rev-vdW-DF2 run on the reaction CHCHCCHCH2CHC* + O* → CCHCH2CHCCHC* + OH* on Pt(111) (remark: this method missed its lab check) finished: activation barrier from the separately adsorbed reactants = 1.60 eV
RPBE//r2SCAN+rVV10 run on hydrogen-terminated germanium (111) with one Ge-H bond per top-layer atom, etch step (*Ge)GeH3 + HCl(g) → *GeH + GeH3Cl(g) (HCl breaking the last Ge-Ge back bond), 1.25 nm² cell (remark: not checked against measurements) finished: adsorption energy before reaction (negative if bound) = 0.08 eV, reaction energy (from the separated reactants to the separated products) = -0.24 eV, reaction energy (from the separated reactants to the adsorbed products, before desorption) = -0.11 eV, desorption energy of the gaseous product = -0.13 eV
r2SCAN with HSE06 band edges run on LiNbO3-type LiO3Ta, Ga on the Ta site (remark: the host's gap is unsure; the carriers probably lie mostly on the host's atoms) finished: transition level above valence band (+3/+2) = 1.11 eV, transition level below conduction band (+3/+2) = 4.33 eV, transition level above valence band (+2/-2) = 1.35 eV, transition level below conduction band (+2/-2) = 4.08 eV
r²SCAN run on oxygen vacancy near the interface between amorphous Al2O3 and ZnO(11-20), 0.5 Å into the ZnO from interface 1, at a site bonded to 1 Al + 3 Zn, Fermi level at the VBM of ZnO, against O2 molecules (remark: one site in one model; not checked against measurements) finished: formation energy (charge +2) = 2.56 eV, formation energy (charge +1) = 3.91 eV, formation energy (charge 0) = 4.86 eV